Computed values

Q: What does MS1 give for a Bi atom occupying a Te lattice site (6-fold site) in potassium tritelluride (space group Pnma, orthorhombic) (1 of 24 replaced) (remark: doubtful: it includes the strain energy of another functional's geometry)?
A: The substitution energy is 0.59 eV.

Task: estimate the PET-OMat-S (machine-learned potential) result for a W atom occupying a Mo lattice site in Nb3MoRu (space group C2/c, monoclinic) (1 of 6 replaced).
Answer: substitution energy 0.28 eV

Task: estimate the r²SCAN result for an Au atom occupying a Cu lattice site in NiCuAl2 (space group Fm-3m, cubic) (1 of 8 replaced).
Answer: substitution energy 0.36 eV

Q: What does mBEEF give for Ta substituting for Zr in HfZrSbAs (space group P63mc) (1 in 8) (remark: doubtful: it includes the strain energy of another functional's geometry)?
A: The substitution energy is 2.14 eV.

Task: estimate the MACE-MPA-0 (machine-learned potential) result for Hf substituting for Nb in NbTe5 (space group Cmcm) (1 in 6) (remark: doubtful: it includes the strain energy of another functional's geometry).
Answer: substitution energy -1.12 eV

Task: estimate the SevenNet-0 (machine-learned potential) result for In substituting for Al (site 1 of 7) in GaAl7N7As (space group Pm) (1 in 14).
Answer: substitution energy 2.83 eV

Task: estimate the HSE06 result for a Ge atom occupying a Te lattice site (site 1 of 5) in Ga7Te10 (space group R32, rhombohedral) (1 of 20 replaced) (remark: doubtful: it includes the strain energy of another functional's geometry).
Answer: substitution energy 2.24 eV

Q: What does PBEsol give for Sc substituting for Y in YIrBi (space group P31m) (1 in 9)?
A: The substitution energy is 0.28 eV.

Q: What does optB88-vdW give for a Cl atom occupying a S lattice site (site 1 of 3) in NbW3S3Se5 (space group P3m1, trigonal) (1 of 9 replaced) (remark: doubtful: it includes the strain energy of another functional's geometry)?
A: The substitution energy is 1.03 eV.

Task: estimate the LDA result for a N atom occupying an O lattice site in Cs4RhO4 (space group I4/m, tetragonal) (1 of 16 replaced) (remark: not the ground state; doubtful: it includes the strain energy of another functional's geometry).
Answer: substitution energy 3.45 eV

Task: estimate the SevenNet-0 (machine-learned potential) result for a Hg atom occupying an In lattice site in CuAu-ordered copper indium sulfide (1 of 8 replaced).
Answer: substitution energy 1.11 eV

Q: What does r²SCAN+rVV10 give for Ti substituting for V (site 2 of 3) in V2Se3 (space group Cm) (1 in 12) (remark: doubtful: the cells may be in different spin or electronic states, so their differences needn't come from the stated change)?
A: The substitution energy is -5.55 eV.

Task: estimate the PBEsol result for an Ag atom occupying a Cu lattice site in PtCuTe4 (space group P2/m, monoclinic) (1 of 8 replaced).
Answer: substitution energy 0.10 eV

Q: What does PBEsol give for substitutional Co in body-centered cubic vanadium (1 of 32 replaced)?
A: The substitution energy is -0.80 eV.

Task: estimate the PBEsol result for a Pb atom occupying an Ag lattice site (next to 1 Ag, 1 In and 7 La) in La3Ag3In (space group P-1, triclinic) (1 of 12 replaced).
Answer: substitution energy -0.74 eV

Q: What does LDA give for a Ti atom occupying a vanadium lattice site (site 2 of 2) in YInV2O8 (space group I-4m2, tetragonal) (1 of 8 replaced) (remark: doubtful: it includes the strain energy of another functional's geometry)?
A: The substitution energy is 1.25 eV.